Calculated properties

interstitial H near the SiO₂/Si₀.₇₅Ge₀.₂₅(110) interface, with Si₀.₇₅Ge₀.₂₅ strained to match Si, 2.2 Å into Si₀.₇₅Ge₀.₂₅ from interface 1, Si coordination 2 (charge +1) and 1 (charge -1) / TASK (remark: one site in one model; shallow levels aren't counted) / lowest-energy charge state with the Fermi level at the Si₀.₇₅Ge₀.₂₅ valence band edge: 1 e / most stable defect charge when the Fermi energy is at the bottom of the Si₀.₇₅Ge₀.₂₅ conduction band: -1 e
rutile SnO2 (P42/mnm), Ag on Sn's site, charge -1, spin 1, about D2h symmetry, nucleus: Ag with 6 O at 2.12 to 2.14 Å, part of the defect and with the most spin / HSE / site spin magnetisation (Voronoi-cell integration): 0.888 electrons / s-orbital spin population in the atom's PAW sphere: -0.008 electrons / site-projected net spin of p character (PAW sphere): -0.010 electrons / integrated d spin density inside the atomic PAW sphere: 0.928 electrons / f-electron spin density integrated over the atomic PAW sphere: -0.001 electrons
bare (111) surface of cubic bixbyite Y₂O₃, F atom (in F5Mo; bonded to Mo; F-Mo 1.86 Å) of reacted MoF6 (split into F5Mo (on O and Y) and F (on Y)), adsorption density 0.52 nm⁻² / r2SCAN on r2SCAN+rVV10 geometries (remark: other products may be lower; less sure, as electrons probably drifted into a level that the hole pulls down) / net Bader charge of the core-ionized fluorine atom, core-hole charge included: 0.05 e / screening electrons gained by the adsorbate with the core hole (Bader count, which overstates charge transfer): 0.54
amorphous In-Zn-O with In:Zn = 1:2, O atom (bonded to 1 In and 3 Zn; 3.32 Å from the defect) at interstitial H (charge +1; as a hydroxyl; nearest metals Zn at 2.3 Å, In at 2.5 Å, In at 2.6 Å, In at 2.8 Å and In at 2.9 Å) / r²SCAN (remark: not checked against measurements; a learned potential made the glass; without the cell's charged background, about 0.2 eV higher per unit of positive charge; with the core hole its sign may differ) / O 1s binding energy shift in the initial-state approximation, relative to the O mean in the pristine film: 0.28 eV / initial-state O 1s core-level binding energy shift relative to the same atom in the defect-free structure: 0.11 eV
additional C atom in a-Ru₈₀P₂₀, averaged over the simulated samples / r2SCAN on a learned potential's geometries (remark: a learned potential made the glass) / average hop distance along the lowest-barrier percolating path: 1.5 Å
clean AlAs(110), reaction SbH3(g) → SbH2* + H* (dissociative adsorption; SbH2 goes to the Al atom and H to the As atom) at two bonded surface atoms (bare Al and bare As), 1.36 nm² cell / HSE06-D3(BJ)//r2SCAN+rVV10 (remark: its k-points omit Γ, so the gap may be too wide) / calculated thin-slab band gap including surface states before the reaction: 2.20 eV / energy of the slab's highest occupied state with respect to vacuum prior to reaction: -6.00 eV / energy of the slab's lowest unoccupied state relative to the vacuum level before reaction: -3.80 eV / calculated HOMO–LUMO gap of the thin slab at the TS (including surface states): 2.10 eV / calculated band gap E_g of the thin slab with its surface states in the product-adsorbed configuration: 2.22 eV
Mg at the Σ19 (331)[11̄0] symmetric tilt grain boundary in fcc Al, occupying Al lattice sites, 1.15 solutes per nm² / r²SCAN / d_min(Mg-Al): 2.87 Å / additional expansion perpendicular to the boundary plane vs. the clean boundary: 0.06 Å
the reaction Ti(N(CH3)2)4* → Ti(CH3NCH2)(N(CH3)2)3* + H* on Si-terminated C54-TiSi2(111) precovered with 3.9 N(CH3)2 per nm², 1.82 nm² cell / r2SCAN+rVV10//rev-vdW-DF2 (remark: the same calculation in rev-vdW-DF2 missed its lab check on clean surfaces' barriers; the search may have missed a lower arrangement of the layer) / activation energy from the adsorbed reactant: 1.67 eV / transition-state energy relative to the gas-phase reactant: 1.03 eV